Calculations on Ba2Mn3Sb2O2 in I4/mmm with DFT-r2SCAN yield a magnetic moment per atom of 0.0 μB per atom. Calculations on the (100) surface of La3Ga in Pm-3m with DFT-r2SCAN yield a surface energy σ of 0.8 J/m2. Calculations on CsGaO2 in C2/c with DFT-r2SCAN yield a magnetic moment per atom of 0.0 μB per atom. With DFT-r2SCAN, we obtain for KLuCdF6 in P-6 a magnetic moment per atom of 0.0 μB per atom. With DFT-r2SCAN, we obtain for FeRhSe4 in P21/c a magnetic moment per atom of 0.0 μB per atom. Calculations on La2PdTe3 in P3m1 with DFT-PBE yield an enthalpy of formation of -1.3 eV/atom. Calculations on Y2ScB5 in Cmcm with DFT-PBE yield a ρ of 4.48 g/cm³, a signed distance to the hull of all other phases (positive above) of 37 meV/atom, a crystal binding energy relative to isolated atoms of 6.07 eV/atom and a DOS at the Fermi level of 0.37 per eV per atom. Calculations on Nb2FeB2 in P4/mbm with DFT-r2SCAN yield a ρ of 7.65 g/cm³, a signed distance to the hull of all other phases (positive above) of 19 meV/atom, a crystal binding energy relative to isolated atoms of 6.64 eV/atom and a DOS at the Fermi level of 0.32 per eV per atom. Calculations on Ni4CrCl10 in Pnnm with r²SCAN+U+rVV10 yield a magnetic moment per atom of 0.0 μB per atom. With DFT-r2SCAN, we obtain for CsFePdF6 in Imma a current spin polarization along the optimal direction of 0.0 %, a maximum altermagnetic splitting ΔE_max of 0.00 eV, an average altermagnetic spin splitting of 0.000 eV and an energy gain of the most stable altermagnetic configuration over the lowest non-altermagnetic one of -6.1 meV per magnetic atom. With r²SCAN+rVV10, we obtain for Ag2S4O13 in C2 a ρ of 3.51 g/cm³ and a crystal binding energy relative to isolated atoms of 4.04 eV/atom. With r²SCAN+rVV10, we obtain for K2Sc2GeS5 in R3m a volume per atom of 22 Å3/atom. Calculations on MgPt2Bi in Fm-3m with DFT-r2SCAN yield a volume per atom of 19 Å3/atom. Calculations on MnH2F4 in Fdd2 with r²SCAN+U+rVV10 yield a volume per atom of 10 Å3/atom. With DFT-HSE06, we obtain for LaSeS in P21/c a computed minimum direct energy gap of 1.59 eV. With DFT-r2SCAN, we obtain for Th3P4-type Hf3N4 a ρ of 13.02 g/cm³, a signed distance to the hull of all other phases (positive above) of 85 meV/atom and a crystal binding energy relative to isolated atoms of 7.25 eV/atom. In the lab, it shows a density of 13.06 g/cm³ (cubic (c-Hf3N4)). With r²SCAN+U, we obtain for Mn5O8 in C2/m a m_net per magnetic atom (spins free to rotate) of 0.00 μB. Calculations on CaTc2Si2 in I4/mmm with DFT-PBEsol yield a magnetic moment per atom of 0.0 μB per atom. With r²SCANh, we obtain for LiThNSe in P4/nmm (element: Li) an average Li binding energy of 2.91 eV/atom, an average voltage for full Li extraction of 2.91 V, a ΔV/V_0 on Li insertion (V_0 = volume of the Li-free host) of 27.5 % and a computed band gap after complete Li removal of 0.00 eV. Calculations on SbAs3Se4F6 in P21/m with r²SCAN+D4 yield a ρ of 4.20 g/cm³ and a signed distance to the hull of all other phases (positive above) of 59 meV/atom. Calculations on LaIr2B2 in I4/mmm with DFT-r2SCAN yield an enthalpy of formation of -0.8 eV/atom. With DFT-r2SCAN, we obtain for α-ThSi2-type LaSi2 a magnetic moment per atom of 0.0 μB per atom. Calculations on MgVCo2 in Fm-3m with DFT-r2SCAN yield a ρ of 6.41 g/cm³, a crystal binding energy relative to isolated atoms of 3.93 eV/atom and a DOS at the Fermi level of 0.353 per eV per atom. Calculations on ScRhAs in P-62m with DFT-r2SCAN yield a magnetic moment per atom of 0.0 μB per atom.